DFT results

Compound & Symmetry & Case & Theory & Remark & Result \\
\hline
SrGe$_{4}$O$_{9}$ & P321, #150 & Co$_{i}$ & r²SCAN & with the framework broken & binding energy of one added Co atom -2.46 eV \\
TiTaSi & Fddd & interstitial Co & r²SCAN & - & binding energy of one added Co atom -2.43 eV; volume that one added Co atom takes up 10.7 Å³; change of the cell's net moment with one Co atom added 0.00 μB \\
wurtzite InP & P6$_{3}$mc, #186 & Co$_{i}$ & r²SCAN & - & binding energy of one added Co atom -2.35 eV; volume that one added Co atom takes up 6.6 Å³; change of the cell's net moment with one Co atom added 1 μB \\
Ga$_{2}$BiP & I$\bar{4}$2d, #122 & Co$_{i}$ & r2SCAN+rVV10 & may include the filling of a band & binding energy of one added Co atom -2.10 eV \\